Crystal	Space group	System	Method	Remark	Result
Cu5Zn4Tl	P4/mmm	-	PBEsol	-	electronic DOS in a window of about ±0.2 eV centered on the Fermi energy 0.247 states/eV per atom
Ge2Si2C	Imm2	-	WC	-	electronic DOS in a window of about ±0.2 eV centered on the Fermi energy 0.096 states/eV per atom
In7Te	Fm-3m	-	LDA	doubtful: the k-mesh, or the interpolation on it, may be too coarse	electronic DOS in a window of about ±0.2 eV centered on the Fermi energy 0.385 states/eV per atom
MoPt2	Immm	-	TM	-	electronic DOS in a window of about ±0.2 eV centered on the Fermi energy 0.608 states/eV per atom; ⟨vF⟩ 5.366 10⁵ m/s
WRhCoCu	F-43m	-	LDA	-	electronic DOS in a window of about ±0.2 eV centered on the Fermi energy 0.967 states/eV per atom; ⟨vF⟩ 2.149 10⁵ m/s
Cu3KS2	R-3m	-	LDA	-	electronic DOS in a window of about ±0.2 eV centered on the Fermi energy 0.166 states/eV per atom
Cu7Rh	Fm-3m	+1% isotropic strain within the (001) plane	r²SCAN+rVV10	-	electronic DOS in a window of about ±0.2 eV centered on the Fermi energy 0.430 states/eV per atom; strain energy 0.956 meV atom⁻¹; mean in-plane normal stress in the tension-positive convention 1.272 GPa
B2 AlIr	-	ε_[001] = +0.75%, uniaxial	HSE06	doubtful: the average over energy may be far from the value at the Fermi level itself, and can even change the other way	electronic DOS in a window of about ±0.2 eV centered on the Fermi energy 0.155 states/eV per atom
Al3Ni2Ir3Ti2	P4mm	-	r²SCAN+rVV10	-	electronic DOS in a window of about ±0.2 eV centered on the Fermi energy 0.631 states/eV per atom
Ni2Mn3PtFe2	R3m	at the lattice parameters of Fe2CoMn3Ni2	PBEsol	doubtful: the cells may be in different spin or electronic states, so their differences needn't come from the stated change	electronic DOS in a window of about ±0.2 eV centered on the Fermi energy 1.188 states/eV per atom; electron spin polarization in an energy window around EF -5.50 %; maximum site-projected spin moment 1.362 μB
GeTe3	P4/mmm	-	r2SCAN	doubtful	electronic DOS in a window of about ±0.2 eV centered on the Fermi energy 0.377 states/eV per atom; ⟨vF⟩ 11.27 10⁵ m/s
CrVCaB6	Imm2	-1.6% isotropic strain within the (001) plane	PBEsol	-	electronic DOS in a window of about ±0.2 eV centered on the Fermi energy 0.359 states/eV per atom; strain energy 6.663 meV atom⁻¹; mean in-plane normal stress in the tension-positive convention -7.370 GPa